Computed values

formula & symmetry & theory & result \\
\hline
CeTa$_3$O$_9$ & C2/m, No. 12 & r2SCAN+U shifted to the HSE06 gap & long-wavelength refractive index 2.15; high-frequency dielectric constant ε$_∞$ 4.64; n at 589 nm 2.21; long-wavelength refractive-index anisotropy 0.097; birefringence at 589 nm 0.105; direct-transition absorption onset at α = 1 × 10⁴ cm⁻¹ 2.83 eV \\
ordered Hg$_{0.8}$Cd$_{0.2}$F$_2$ & I4/m, No. 87 & r2SCAN shifted to the HSE06 gap & long-wavelength refractive index 1.73; high-frequency dielectric constant ε$_∞$ 3.01; n at 589 nm 1.77; long-wavelength refractive-index anisotropy 0.000; birefringence at 589 nm 0.000; Abbe number V$_d$ 32 \\